Simulation summary

At the r2SCAN+rVV10 level, the (11-20) 180° domain wall in wurtzite Al0.833Mg0.083Zr0.083N (inversion domain boundary of armchair type, one random atomic arrangement on 240 sites, no configurational averaging) shows an a-axis length of the single-domain crystal of 3.173 Å and a single-domain lattice constant c of 5.009 Å.

Experimentally, ZnSrSi (P63/mmc) has a = 4.3, c = 9.02 Å (Ni2In type, X-ray diffraction). According to r²SCAN, ZnSrSi (P63/mmc, #194) has a length of lattice vector a of 4.272 Å and a c lattice constant of 9.043 Å.

According to GGA-PBEsol, base-centered orthorhombic (BCO) nitinol (a < c < b) has a length of lattice vector a of 2.884 Å, a unit cell dimension b of 9.288 Å and a c lattice constant of 3.967 Å.

According to r2SCAN+rVV10, wz-AlN with a cation-site B concentration of 4.17% ((0001) thin film under -1% biaxial strain, one quasirandom Al46B2N48 supercell) (remark: not checked against measurements) has a unit-cell dimension a of 3.052 Å and a c-axis lattice constant of 4.967 Å.

According to r2SCAN+rVV10, the (10-10) 180° domain wall in wurtzite Al0.870B0.130N (zigzag inversion domain boundary (IDB*), single random configuration of 216 sites) has an a-axis length of the single-domain crystal of 3.042 Å and a single-domain lattice constant c of 4.867 Å.

According to DFT-LDA, B-doped zinc-blende GaN (4.17% of cations replaced) (fully relaxed Ga46B2N48 supercell, one special quasi-random structure) (remark: not checked against measurements) has a unit-cell dimension a of 4.420 Å.

According to DFT-LDA, LaAlO3 with the perovskite structure ((001) film at +3% biaxial strain, space group Imma, pseudocubic axes a ≤ b) (remark: not checked against measurements) has a length of lattice vector a of 3.861 Å, a unit-cell dimension b of 3.861 Å, a c lattice parameter of 3.663 Å, a Vf.u. of 54.61 Å^3 and a mean octahedron–anion–octahedron bond angle of 166.8 °.

According to r²SCAN, polar orthorhombic (Pca21) Hf0.5Zr0.5O2 (stress-free, one quasi-random Hf16Zr16O64 cell) has a unit-cell dimension a of 5.267 Å, a cell length b of 5.051 Å and a c-axis lattice constant of 5.078 Å.

At the HSE level, polar orthorhombic (Pca21) HfO2 with Sc on 6.25% of the cation sites, compensating vacancies on 1.56% of the O sites and uncompensated vacancies on 1.56% of the O sites (stress-free, one quasi-random Hf30Sc2O62 cell) (remark: not checked against measurements) shows a unit-cell dimension a of 5.234 Å, a cell length b of 5.030 Å and a c-axis lattice constant of 5.066 Å.

According to r²SCAN, layered hexagonal Al0.75Sc0.25N alloyed with Y (16.7% of the cation sublattice), flat layers imposed (epitaxially strained to the (0001) plane of the wurtzite phase at -1% biaxial strain, single Al28Sc12Y8N48 SQS) (remark: not checked against measurements) has a unit-cell dimension a of 3.321 Å and a c-axis lattice constant of 4.754 Å.

According to r2SCAN+rVV10, Be-alloyed rock-salt MgO containing 2 Be in place of Mg per 16 formula units (+2% equibiaxial strain in the (111) film plane, single quasirandom cell in space group P1, a ≤ b ≤ c in the pseudocubic frame) (remark: not checked against measurements) has a length of lattice vector a of 4.208 Å, a unit-cell dimension b of 4.209 Å, a c lattice parameter of 4.235 Å, a Vf.u. of 18.74 Å^3 and a largest deviation of α, β or γ from 90° of 1.6 °.

At the r²SCAN level, wurtzite-phase ZnO in which selenium occupies 4.17% of the anion positions (fully relaxed Zn48O46Se2 supercell) (remark: not checked against measurements) shows a unit-cell dimension a of 3.264 Å and a c-axis lattice constant of 5.261 Å.

At the r2SCAN+rVV10 level, perovskite SrTiO3 ((110) film at 0% biaxial strain, space group R3c, pseudocubic axes a ≤ b) (remark: not checked against measurements; its symmetry isn't settled) shows a length of lattice vector a of 3.897 Å, a unit-cell dimension b of 3.897 Å, a c lattice parameter of 3.897 Å, a Vf.u. of 59.18 Å^3 and a mean octahedron–anion–octahedron bond angle of 173.1 °.

At the DFT-LDA level, ZB Al0.67Sc0.33N:Be (Be on 12.5% of cation sites, compensating V_N on 4.17% of N sites) (fully relaxed Al26Sc16Be6N46 supercell, one special quasi-random structure) (remark: not checked against measurements) shows a unit-cell dimension a of 4.466 Å.

At the r²SCAN level, Pt5CdP (P4/mmm) shows a length of lattice vector a of 3.935 Å and a c lattice constant of 7.100 Å.

According to DFT-LDA, rock salt-type AlN:Cr (25% of cations) (fully relaxed Al36Cr12N48 supercell, one special quasi-random structure) (remark: not checked against measurements; an electronic state is unsure) has a unit-cell dimension a of 4.026 Å.